DFT results

C_O near the a-SiO₂/a-InGaZnO₄ interface, 6.7 Å into the a-InGaZnO₄ from interface 2 | HSE06 (remark: one site in one model; one charge is only metastable; the glass itself may hold the carrier; includes a wider rearrangement of the stack; an unsure charge correction; its depth differs with its charge; this method missed its lab check) | trap energy ET − EV for the +6/+4 transition, with respect to the a-InGaZnO₄ valence band 2.65 eV
an N vacancy with added S near the interface of SiO2 on the polar faces of GaN, 1.3 Å into the GaN from interface 1, the Ga face, (0001), of GaN against SiO2 | HISS (remark: one site in one model; the defect moves or rebonds away from this site; includes a wider rearrangement of the stack; not checked against measurements) | binding energy of S relative to a free S atom (positive if bound), charge state 0 before and after binding 5.02 eV | binding energy of S relative to a free S atom (positive if bound), charge state -1 before and after binding 4.80 eV | energy cost of removing the bound S as a free atom with EF at the conduction band edge of GaN 4.80 eV
nitrogen-vacancy–hydrogen complex near the interface of HfO₂-capped GaN(0001), in the GaN, 1.5 Å away from interface 1 with HfO₂, gallium face (0001) | r²SCAN (remark: one site in one model; the defect moves or rebonds away from this site; includes a wider rearrangement of the stack; the passivant doesn't stay bonded at the defect; its depth differs with its charge; not checked against measurements) | H passivation (binding) energy vs. interstitial H at 5.1 Å depth in GaN, EF − E_VBM = 0 in GaN, positive if bound 1.38 eV | E_bind(H) w.r.t. H_i 5.1 Å into GaN, positive if bound, EF = E_midgap of GaN 1.16 eV
cubic AsB, interstitial molybdenum atom (Moᵢ), zero net charge | r2SCAN + T-matrix and Boltzmann transport (remark: this method missed its lab check) | critical defect concentration for a 10% drop in κL at 300 K 2.1e+17 cm^-3 | critical defect concentration for a 50% drop in κL at 300 K 2.2e+18 cm^-3
TaB2 in P6/mmm, Cl migration by the interstitial mechanism, in the fastest direction, nearly isotropic | r2SCAN + harmonic transition-state theory (remark: not checked against measurements; the real crystal is probably full of vacancies, unlike this ideal one; the small cell strains the interstitial, raising its energy; the small cell strains the saddle, raising its energy; most of the impurity would be trapped at vacancies, so a measured diffusivity would be lower) | log10 of the diffusion coefficient in m²/s at 100 °C -19.1 | log10 of the diffusion coefficient in m²/s at 400 °C -13.7 | log10 of the diffusion coefficient in m²/s at 800 °C -11.0 | apparent activation energy of the diffusion coefficient at 400 °C 0.91 eV | log10 D0 (D0 in m²/s, T = 400 °C) -6.9
RhAl in Pm-3m, Mo on Al's site | r²SCAN | net Bader charge of molybdenum 0.70 e | Mo site moment, m(Mo) 1.49 μB | Ω_rel 6.0 Å³ | d_min(Mo-Rh) 2.63 Å | d_min(Mo-Al) 2.96 Å
amorphous In-Ga-Zn-O (In:Ga:Zn = 2:1:2), Zn atom (bonded to 3 O and 1 H; to 4 O without the defect; 1.77 Å from the defect) at an O vacancy holding one H (charge +1; as H on metal; the missing O was bonded to 1 In, 1 Ga and 1 Zn; nearest metals Ga at 1.9 Å, Zn at 2.2 Å, Zn at 2.7 Å, In at 3.0 Å and Ga at 3.7 Å) | HSE06 on r2SCAN geometries (remark: such values missed their lab check; a learned potential made the glass; the sign means little, as η is near 1) | nuclear quadrupole coupling constant C_Q of ⁶⁷Zn 21.9 MHz
Co(acac)2 adsorbed on Co/Si-terminated CoSi(100) precovered with 3.8 I per nm², 1.56 nm² cell, acac: acetylacetonate | RPBE//rev-vdW-DF2 (remark: the same calculation in rev-vdW-DF2 missed its lab check on clean surfaces; a pose with a barely broken bond is lower; an adsorbed state may be short-lived; the search may have missed a lower arrangement of the layer) | adsorption energy, with more negative values meaning stronger binding 0.82 eV | change in adsorption energy relative to the clean surface (positive = weaker binding) 1.04 eV
amorphous In-Ga-Zn-O (In:Ga:Zn = 2:3:1), Ga atom (bonded to 4 O; 3.60 Å from the defect) at interstitial H (charge +1; as a hydroxyl; nearest metals Ga at 2.4 Å, Ga at 2.6 Å, In at 2.7 Å, Ga at 2.8 Å and Ga at 3.0 Å) | r²SCAN (remark: such values missed their lab check; a learned potential made the glass) | ⁷¹Ga NMR quadrupolar coupling parameter C_Q 11.7 MHz | EFG tensor asymmetry 0.80
GaN(10-10) (clean surface), F atom (bonded to Ga of the surface; F-surface Ga 1.75 Å) of reacted SF6 (split into F3S (on N), F (on N) and 2 × F (on Ga)), 1.01 nm⁻² coverage | HSE06 ΔSCF on r2SCAN+rVV10 geometries (remark: its lab check passed, but had no case like this; other products may be lower) | BE(F 1s) relative to E_vac of the surface prior to adsorption (single-line experimental calibration) 688.36 eV
CW in P-6m2, WC-type, uniaxial compression along [10-10], other stress components relaxed | r²SCAN | transverse strain ε_[-12-10] under an applied compressive strain of 0.8% 0.2 % | transverse strain ε_[-12-10] under an applied compressive strain of 2% 0.6 % | transverse strain ε_[-12-10] under an applied compressive strain of 4% 1.4 % | transverse strain ε_[-12-10] under an applied compressive strain of 6% 2.2 % | transverse strain ε_[-12-10] under an applied compressive strain of 8% 3.2 % | transverse strain ε_[-12-10] under an applied compressive strain of 10% 4.3 %
amorphous-phase La₂Si₂O₇, reaction Si-O + H2 → Si-H + H-O of one molecule with one Si-O bond, minimum from a search over such bonds | r2SCAN+rVV10 (remark: barely checked against measurements; a learned potential made the glass; probably about 0.2 eV too low, to judge by coupled cluster on molecules; the search is unsure in glasses with a metal; the attacked bond doesn't fully break) | ETS (vs. free gas + empty glass) 1.20 eV
monoclinic O₂Zr, rhodium-for-zirconium substitution (Rh_Zr), charge +2, spin 3/2, about C1 symmetry, nucleus: O with 1 Rh at 1.91 Å and 2 Zr at 2.11 to 2.19 Å, 1.91 Å from the atom with the most spin, mean of 2 alike | HSE06 (remark: a lower, rearranged state exists) | smallest-magnitude principal value of the ¹⁷O hyperfine tensor 2.08 MHz | intermediate-magnitude principal value of the ¹⁷O hyperfine tensor 4.01 MHz | oxygen-17 hyperfine interaction tensor eigenvalue farthest from zero -17.4 MHz | core correction A1c to the ¹⁷O Fermi-contact hyperfine coupling 4.58 MHz
GaAs(110) (clean surface), surface As atom (bonded to 3 Ga, and to F of the adsorbate; 0.4 Å below the adsorbate-free surface's top heavy atom) beside reacted F2 (split into F (on As) and F (on Ga)), 0.74 nm⁻² coverage | PBEsol ΔSCF on r2SCAN+rVV10 geometries (remark: its lab check passed, but had no case like this; its calibration, in a metal, may not carry over; other products may be lower) | BE(As 3d5/2) relative to E_vac of the surface prior to adsorption (single-line experimental calibration) 46.96 eV
Al₂O₃-covered 4H-SiC(0001), O atom (bonded to 3 Al at 1.76 to 1.89 Å; 3.9 Å from the defect's centre; 4.3 Å into the amorphous Al2O3 from the interface at the C face (000-1) of 4H-SiC) at an O vacancy (charge 0; 2.1 Å into the amorphous Al2O3 from the interface at the C face (000-1) of 4H-SiC) in a stack | HSE06 ΔSCF (remark: atoms' shifts narrowly missed their lab check; one small model of the interface) | ΔBE (O 1s, same atom, with defect minus without) 0.13 eV
crystalline ZnSe (F-43m) containing 6.25 Ga_Zn impurities per hundred Zn sites (1.4×10²¹ cm⁻³), neutral dopants arranged periodically, fixed undoped r2SCAN cell, without spin-orbit interaction | TASK on r2SCAN geometries (remark: not checked against measurements; its carriers are neither clearly free nor bound) | mean energy of the minority-spin Ga s level in the conduction band (above the valence band edge) 3.23 eV | bottom of the minority-spin Ga s level in the conduction band (above the valence band edge) 3.06 eV | top of the minority-spin Ga s level in the conduction band (above the valence band edge) 3.31 eV | filling of the minority-spin Ga s level in the conduction band 0.0 % | share on Ga of the minority-spin Ga s level in the conduction band 39 %